Calculations on the Li<sub>Zn</sub>–V<sub>O</sub> complex in wurtzite OZn [P6<sub>3</sub>mc] (charge 0, spin 1/2, about Cs symmetry, nucleus: Zn with 3 O at 1.94 to 1.95 Å, with the most spin, mean of 2 alike) with PBEsol on HSE06 geometries (remark: this charge is never the stable one) yield a quadrupole coupling eQVzz/h of ⁶⁷Zn of 38.8 MHz and a net spin on the atom (in its Voronoi cell) of 0.158 electrons.

With r²SCAN on HSE06 geometries, we obtain for F on N's site next to Zn on Ga's site in wurtzite GaN [P63mc] (charge 0, spin 1/2, about C1 symmetry, nucleus: Zn with 3 N at 1.96 to 1.98 Å and 1 F at 2.20 Å, part of the defect, 3.43 Å from the atom with the most spin) (remark: this charge is never the stable one) a quadrupole coupling eQVzz/h of ⁶⁷Zn of 53.6 MHz and a net spin on the atom (in its Voronoi cell) of 0.022 electrons.